Computed values

DFT (r2SCAN) gives an O atom (bonded to 2 In and 1 Ga; 1.74 Å from the defect) at interstitial H (charge +1; as a hydroxyl; nearest metals Zn at 2.4 Å, Ga at 2.5 Å, Zn at 2.5 Å, In at 2.9 Å and In at 3.1 Å) in amorphous mixed oxide of indium, gallium and zinc in the atomic proportions 3:2:1 (remark: such values missed their lab check; a learned potential made the glass; the sign means little, as η is near 1) a ¹⁷O quadrupole coupling C_Q (eQV_zz/h) of 5.04 MHz and an electric field gradient asymmetry parameter of 0.93.

HSE06 on r2SCAN geometries gives an O atom (bonded to 2 Ga and 1 Zn at 1.82 to 2.28 Å) in amorphous ternary oxide containing gallium and zinc in a mole ratio of 5 to 1 (quenched structure 5, no defects) (remark: such values missed their lab check; a learned potential made the glass) a ¹⁷O quadrupole coupling C_Q (eQV_zz/h) of 5.10 MHz.

HSE06 on r2SCAN geometries gives an O atom (bonded to 2 In and 1 Ga at 1.82 to 2.17 Å) in amorphous ternary oxide containing indium and gallium in a mole ratio of 1 to 2 (quenched structure 3, no defects) (remark: such values missed their lab check; a learned potential made the glass) a ¹⁷O quadrupole coupling C_Q (eQV_zz/h) of 4.61 MHz.

HSE06 on r2SCAN geometries gives an O atom (bonded to 2 In and 1 Zn; 3.11 Å from the defect) at an O vacancy (charge 0; the missing O was bonded to 2 In, 1 Ga and 1 Zn; nearest metals Zn at 1.7 Å, In at 2.1 Å, In at 2.1 Å, Ga at 2.5 Å and In at 3.3 Å) in amorphous mixed oxide of indium, gallium and zinc in the atomic proportions 1:2:1 (remark: such values missed their lab check; a learned potential made the glass) a ¹⁷O quadrupole coupling C_Q (eQV_zz/h) of 4.75 MHz.

LAK on r2SCAN geometries gives an O atom (bonded to 2 Ga and 1 Zn; 2.85 Å from the defect) at an O vacancy (charge +2; the missing O was bonded to 2 Ga and 1 Zn; nearest metals Ga at 2.0 Å, Ga at 2.3 Å, Ga at 2.6 Å, Zn at 2.7 Å and In at 3.4 Å) in amorphous mixed oxide of indium, gallium and zinc in the atomic proportions 1:4:1 (remark: such values missed their lab check; a learned potential made the glass; includes a lasting rearrangement of the glass) a ¹⁷O quadrupole coupling C_Q (eQV_zz/h) of 5.02 MHz.

DFT (r2SCAN) gives an O atom (bonded to 2 Ga and 1 Zn; 3.64 Å from the defect) (the lower in coupling of 2 such) at interstitial H (charge -1; as H on metal; nearest metals Zn at 1.6 Å, Ga at 1.9 Å, Ga at 2.9 Å, Ga at 2.9 Å and Ga at 3.0 Å) in amorphous Ga-Zn oxide (Ga:Zn = 2:1) (remark: such values missed their lab check; a learned potential made the glass; usually not the lowest form at this charge) a ¹⁷O quadrupole coupling C_Q (eQV_zz/h) of 3.88 MHz and an electric field gradient asymmetry parameter of 0.33.

LAK on r2SCAN geometries gives an O atom (bonded to 2 In and 2 Ga; 2.32 Å from the defect) at an O vacancy (charge +2; the missing O was bonded to 3 In; nearest metals In at 2.3 Å, In at 2.6 Å, Ga at 2.9 Å, In at 3.3 Å and Ga at 3.4 Å) in amorphous In-Ga oxide (In:Ga = 2:1) (remark: such values missed their lab check; a learned potential made the glass) a ¹⁷O quadrupole coupling C_Q (eQV_zz/h) of 2.81 MHz.

HSE06 on r2SCAN geometries gives an O atom (bonded to 3 In at 2.02 to 2.10 Å) in amorphous ternary oxide containing indium and zinc in a mole ratio of 5 to 1 (quenched structure 4, no defects) (remark: such values missed their lab check; a learned potential made the glass) a ¹⁷O quadrupole coupling C_Q (eQV_zz/h) of 5.21 MHz.